First-principles data

4H-SiC (P63mc), O on C's site next to a vacancy of Si, 4H polytype, charge -1, spin 1/2, on the hexagonal site of C and the quasi-cubic site of Si, about C1 symmetry | r2SCAN on HSE06 geometries | total carbon spin population: 0.95 electrons | total oxygen spin population: 0.00 electrons | total silicon spin population: 0.04 electrons